First-principles data

At the r2SCAN+rVV10 level, the NbRh₃(110)/Sb(0001) interface shows a W_sep of 3.50 J m⁻², a shortest interatomic distance across the interface of 2.61 Å and a Φ(NbRh₃) − Φ(Sb) of -0.161 eV.
According to r2SCAN+rVV10 with HSE06 band edges, the Ca₃Ti₂O₇(100)/SrO₂(001) interface has a barrier height for holes going from Ca₃Ti₂O₇ to SrO₂ of 0.223 eV and a barrier height for electrons going from SrO₂ to Ca₃Ti₂O₇ of -0.449 eV.
At the DFT (r2SCAN) level, a GaW electrode on Al₂O₃ (remark: a learned potential made the glass) shows a vacuum WF of the gate electrode with the dielectric removed of 4.38 eV and an ideal work of separation with unrelaxed surfaces of 0.664 J m⁻².
According to r2SCAN+rVV10 with HSE06 band edges, the tetragonal HfO₂(001)/Si(100) interface has a barrier height for holes going from HfO₂ to Si of -4.35 eV and a barrier height for electrons going from Si to HfO₂ of 0.839 eV. Experiment gives the interface of Si with HfO2 a valence band offset of 3.1 eV (Si's edge is the higher, film, XPS). Experiment gives the interface of Si with HfO2 (amorphous) a conduction band offset of 1.55 eV (HfO2's edge is the higher, film).
According to r2SCAN+rVV10 with HSE06 band edges, the AlP(110)/Ca₂GeO₄(010) interface has a barrier height for holes going from AlP to Ca₂GeO₄ of 3.09 eV and a barrier height for electrons going from Ca₂GeO₄ to AlP of -0.0974 eV.
According to r2SCAN+rVV10, the Ir(110)/CaNb₂O₆(100) interface (remark: this method failed a lab check: work of separation) has a W_sep of 0.847 J m⁻².
At the r2SCAN+rVV10 level, the RuAl(110)/tetragonal GeO₂(110) interface, fit 3 (remark: this method failed a lab check: work of separation) shows a W_sep of 1.45 J m⁻².
At the r2SCAN+rVV10 level, orthorhombic Cd₄Te₃Se (Pmm2, orthorhombic) shows a ΔE_f of -0.56 eV per atom.